Simulation summary

r2SCAN run on P on Si's site near the interface of HfO2/SiO2 on Si(001), 3.1 Å into the Si from interface 1, the upper (001) face of Si against SiO2 (remark: one site in one model; shallow levels aren't counted) finished: stable charge state throughout the Si band gap = 1 e
r2SCAN run on Cl-decorated Si dangling-bond defect (two Si-Si back bonds, one Si-O back bond) close to the Si(001)-SiO2 interface, 1.3 Å into the Si from interface 1 (remark: one site in one model; shallow levels aren't counted; a lower structure may be missing) finished: stable charge state throughout the Si band gap = 0.00 e
r2SCAN run on V_O+H near the interface of the Hf0.5Zr0.5O2/SiO2/Si(001) stack, 0.1 Å into the amorphous SiO2 from interface 2, the first interface of SiO2 with Hf0.5Zr0.5O2 (remark: one site in one model; shallow levels aren't counted) finished: stable charge state throughout the Si band gap = 1 e
HISS run on a Si dangling bond (backed by two N and one O) with B in place of the Si near the interface of Si2N2O on Si(001), 3.4 Å into the amorphous Si2N2O from interface 2 (remark: one site in one model; shallow levels aren't counted) finished: stable charge state throughout the Si band gap = 0.00 e